Calculations on LiRh2Ge in Fm-3m (r2SCAN structure) with DFT-r2SCAN yield a ballistic conductance per area (across the (001) plane) of 0.696 ×10¹⁵ S/m², a ballistic conductance per area (across the (110) plane) of 0.675 ×10¹⁵ S/m² and a ballistic conductance per area (across the (111) plane) of 0.684 ×10¹⁵ S/m². With PBE0-D3(BJ)//ωB97X-D3(BJ), we obtain for the gas-phase dissociative electron attachment e⁻ + MgCl(NHMe) → Mg(NHMe)⁻ + Cl (remark: not checked against measurements) a thermochemical threshold energy at 0 K of 3.67 eV. Calculations on wurtzite AlN containing 16.7 at.% gadolinium relative to total cations ((0001) film, in-plane biaxial strain +2%, a single quasi-random Al40Gd8N48 configuration) with r²SCAN+rVV10 yield a mean Born effective charge of Al (perpendicular to c) of 2.60 e, a mean Born effective charge of Al (along c) of 2.73 e, a mean Born effective charge of Gd (perpendicular to c) of 3.17 e, a mean Born effective charge of Gd (along c) of 3.49 e, a mean Born effective charge of N (perpendicular to c) of -2.70 e and a mean Born effective charge of N (along c) of -2.86 e. With rev-vdW-DF2, we obtain for the reaction Ru(dmbd)(CO)3(g) + H2(g) → Ru(s) + 3 C2H4(g) + 3 CO(g) (dmbd: 2,3-dimethylbutadiene) (remark: this method missed its lab check, putting depositions too far uphill) an electronic reaction energy of 4.12 eV, a reaction free energy with each gas at 1 bar (200 °C) of 0.91 eV, a reaction free energy with each gas at 1 bar (300 °C) of 0.29 eV and a reaction free energy with each gas at 1 bar (400 °C) of -0.33 eV. With HSE06-D3(BJ)//r²SCAN+rVV10, we obtain for the etch step CH3F(g) → CH3 (on 1 O) + F (on 1 Mg) (CH3F breaking its C-F bond) on clean MgO(100) surface (simulation cell of 1.41 nm²) (remark: not checked against measurements) an activation barrier (from the adsorbed state) of 2.49 eV, a transition-state energy (relative to the separated reactants) of 2.09 eV, a reverse barrier of 2.46 eV and an overall barrier (largest rise from any state to a later one) of 2.49 eV. With LAK on r²SCAN geometries, we obtain for a Ga atom (neighbours O at 1.83, 1.86, 2.02 and 2.10 Å; nearest metal Ga at 2.97 Å; 3.67 Å from the defect) at an O vacancy (charge +1; the missing O was bonded to 3 Ga; nearest metals Ga at 1.8 Å, Ga at 1.8 Å, Ga at 2.0 Å, Ga at 3.3 Å and Ga at 3.5 Å) in a-In-Ga-O (cation ratio In:Ga = 1:5) (remark: a learned potential made the glass; this form is never the stable one in HSE06) a net s spin on the atom (in its PAW sphere) of 0.009 electrons, a net p spin on the atom (in its PAW sphere) of 0.007 electrons and a net d spin on the atom (in its PAW sphere) of 0.001 electrons. Calculations on MoOCl4 adsorbed on amorphous SiO2 with 4.1 OH per nm² (coverage 0.69 per nm², intact) with RPA@PBEsol//r²SCAN+rVV10 (remark: not checked against measurements; one small patch, and a learned potential made the glass; the surface is metastable, as it has a lower form) yield an adsorption energy (negative if bound) of -0.80 eV. Calculations on an N atom (in C6H15NSi; bonded to 2 C and Si) of reacted SiH3(NiPr2) (split into C6H15NSi (on Al and Ru) and 2 × H (on Ru)) on clean RuAl(110) (at a coverage of 1.00/nm²) with r²SCAN ΔSCF on r²SCAN+rVV10 geometries (remark: not checked against measurements; other products may be lower) yield a core-level N 1s binding-energy shift (relative to N bonded to 2 C and Si in gaseous SiH3(NiPr2), after adding the adsorbate-free surface's work function) of -0.65 eV, an initial-state part of the N 1s shift (relative to N bonded to 2 C and Si in gaseous SiH3(NiPr2), after adding the adsorbate-free surface's work function) of 1.82 eV and a final-state (screening) part of the N 1s shift (relative to N bonded to 2 C and Si in gaseous SiH3(NiPr2), after adding the adsorbate-free surface's work function) of -2.47 eV. With DFT (LDA), we obtain for perovskite LaAlO3 ((110) film at -2% biaxial strain, space group Imma, pseudocubic axes a ≤ b) (remark: not checked against measurements) a lattice constant a of 3.738 Å, a lattice constant b of 3.738 Å, a lattice constant c of 3.673 Å, a volume per formula unit of 51.31 Å³, a mean bond angle at the anions that join octahedra of 169.3 degrees and a largest deviation of a cell angle from 90° of 2.0 degrees. Calculations on an O atom (bonded to 1 In, 1 Ga and 1 Zn; 2.65 Å from the defect) at an O vacancy holding two H (charge +2; as one H on metal and a hydroxyl; the missing O was bonded to 1 In, 1 Ga and 2 Zn; nearest metals Ga at 1.9 Å, Zn at 2.1 Å, Zn at 2.5 Å, In at 2.6 Å and Ga at 3.5 Å) in amorphous InGaZnO4 (cooled at 3 K/ps) with LAK on r²SCAN geometries (remark: such values missed their lab check; a learned potential made the glass; includes a lasting rearrangement of the glass) yield a quadrupole coupling C_Q of ¹⁷O of 5.90 MHz. Calculations on Bi on Si's site at the extrinsic stacking fault on (111) in Si (elemental silicon) in Fd-3m (defect charge 0, associated charge carrier included, high-doping limit) with PBEsol on rescaled r²SCAN geometries (VASP) (remark: not checked against measurements) yield a segregation energy (on the site nearest the fault plane, negative if bound) of -0.004 eV and a segregation energy (on the lowest site near the fault, negative if bound) of -0.040 eV. With rev-vdW-DF2, we obtain for CH3Cl adsorbed on Si-terminated tetragonal MoSi2(112) (remark: this method missed its lab check) an adsorption energy (negative if bound) of -0.36 eV and a formation energy (against CH4(g), HCl(g) and H2(g)) of 0.48 eV.